Computed values

DFT-PBE run on Pb2SSe (R-3m), (11-20) face, d_slab = 4.2 Å (remark: doubtful: it includes the strain energy of another functional's geometry) finished: surface energy = 0.24 J/m²
HSE06@PBE run on AlGaN2 (P3m1), neutral antisite Ga on the Al sublattice (GaAl), supercell size: 36 atoms finished: computed widest gap near the Fermi level = 3.936 eV, computed gap between filled and empty levels = 3.936 eV
optB88-vdW run on TiSSe (P6_3mc), sheet, 2 layers thick finished: cleavage energy = 0.38 J/m²
WC run on LiAg2Br3 (Cmmm) finished: shear modulus (Hill average) = 12.61 GPa, Young's modulus (Hill average) = 34.45 GPa, Poisson's ratio (Hill average) = 0.366, longitudinal speed of sound in a polycrystal = 3.254 km/s, transverse speed of sound in a polycrystal = 1.496 km/s
DFT-PBEsol run on Ga3AlSb4 (P3m1), (11-20) face, d_slab = 10.8 Å finished: mean distance to the nearest neighbour = 2.632 Å, distance between the film's outermost nuclei = 9.168 Å, shortest distance between two atoms = 2.603 Å
DFT-PBEsol run on Cd2SSe (P4/mmm), neutral missing S atom (VS), 32-atom supercell, elemental reference states finished: defect formation energy = 1.68 eV
DFT-PBEsol run on VReSi4 (C2/m), (100) face, d_slab = 3.9 Å (remark: doubtful: it includes the strain energy of another functional's geometry) finished: surface energy = 2.55 J/m²
DFT-r2SCAN run on Hf2ZrMoPb2 (C2/m), neutral Zr-on-Pb antisite, 36-atom cell, from the pure elements finished: defect formation energy = 1.98 eV
PBE+D3(BJ) run on InAsS4 (P2/m) (remark: doubtful) finished: density of states within about 0.2 eV of the Fermi level = 0.267 states/eV per atom
DFT-PBE run on Hf4ZrS10, sheet finished: computed widest gap near the Fermi level = 1.135 eV, computed gap between filled and empty levels = 1.135 eV
DFT-PBE run on Fe4CoNi2 (R-3m), (0001) face, d_slab = 11.5 Å finished: net moment = 2.05 μB per atom
DFT-PBEsol run on Ag (R-3m), (11-20) surface, 4.3 Å film finished: surface energy = 1.19 J/m² [experimental value: Ag (Fm-3m): mean surface energy = 1.14 J/m² (crystal-vapor)]
rSCAN run on KRbAl2Ge2O8 (P3) (remark: doubtful: it includes the strain energy of another functional's geometry) finished: energy of formation = -2.44 eV per atom
DFT-PBE run on BaCd2CTe (P3m1), Br replacing Te (BrTe), 1-in-6 replacement finished: lattice constant a = 4.360 Å, lattice constant c = 8.118 Å, mean distance from the doped site to its 7 nearest neighbours = 3.403 Å, change in volume per atom = 0.439 %
DFT (LDA) run on arsenopyrite-type RuSbTe, (001) face, d_slab = 6.1 Å finished: ionization potential = 4.89 eV
vdW-DF run on B2 CoFe, (110) face, d_slab = 5.9 Å finished: net moment = 2.28 μB per atom